vdW-DF3-opt2 run on Zn4Cu4As3P in I4mm finished: calculated VBM–CBM gap = 0.0 eV
DFT (PBEsol) run on Ga3AlAu4Mg4 in P-43m, no. 215 finished: atomic volume = 20 A^3/atom
r2SCAN+D4 run on Ga3InTe2Se2 in R3m, no. 160 finished: min. optical phonon freq. at Γ (imag. as negative) = 17.18 cm^-1
DFT (PBEsol) run on AlIn3O6 in R3, no. 146 (remark: doubtful) finished: direction-averaged hole mass mh (harmonic mean) = 2.674 m0
HLE17 run on Co3Ge in Pm-3m, no. 221 finished: calculated VBM–CBM gap = 0.0 eV
MS1 run on Cu2Mg2Ca in I4/mmm, no. 139 finished: atomic volume = 21 A^3/atom
r2SCAN meta-GGA run on SnPb3STe3 in R3m, no. 160, under uniaxial strain of -1% in the [0001] direction finished: atomic volume = 32 A^3/atom
mBEEF run on InAlCdS4 in I-4, no. 82 finished: atomic volume = 26 A^3/atom
r2SCAN meta-GGA run on HgTe in F-43m finished: lattice parameter along the a axis = 6.579 angstrom, mass density = 7.657 g/cm3, average nearest-neighbour interatomic distance = 2.849 angstrom, Hg–neighbour distance averaged over the 4 closest atoms = 2.849 angstrom; vs measured: a = 6.43 Å (300 K), density = 8.17 g/cm³
SevenNet-l3i5 (machine-learned potential) run on LaLiOSe in P4/nmm finished: bulk modulus = 56 GPa
DFT (PBEsol) run on Pb4SrBaTe6 in C2/m, no. 12, uniaxially strained by -3.6% along [010], zero transverse strain finished: min. optical phonon freq. at Γ (imag. as negative) = 30.53 cm^-1
r2SCAN meta-GGA run on CaY3Au4Li4 in Cm finished: E_form = -0.6 eV/atom
r2SCAN meta-GGA run on Al4Ta in R-3m, no. 166 finished: D(E) averaged from about 0.2 eV below to about 0.2 eV above EF = 0.438 states/eV per atom, intraband plasma frequency ωp (isotropic average) = 6.715 eV, in-plane Drude plasma frequency = 7.733 eV, bare c-axis plasma frequency ωp,c = 3.963 eV, direction-averaged ρλ = 9.553 10⁻¹⁶ Ω m², in-plane ρλ product = 7.455 10⁻¹⁶ Ω m²
r2SCAN meta-GGA run on GaIr2Sc in Fm-3m, no. 225, (110) biaxial strain, ε = -2% finished: calculated VBM–CBM gap = 0.0 eV
DFT (PBEsol) run on BiIn2RbI6 in R3, no. 146 finished: E_form = -0.8 eV/atom
HSE06 hybrid DFT run on Ag2Cd2In2TeSe5 in P1, on the lattice of Ag2Zn2In2TeSe5 (remark: doubtful: this method may have relaxed the cell to another structure than the given one) finished: calculated VBM–CBM gap = 0.9 eV